Simulation summary

Ge, hydrogen in an interstitial position, charge +1 / HSE06 (remark: rough, as an atom is too loosely held to be harmonic) / stretching force constant between hydrogen and each of its 2 nearest germanium atoms: 5.9 eV/Å² / H–Ge stretching force constant for the 3rd to 8th nearest Ge atoms: 0.4 eV/Å²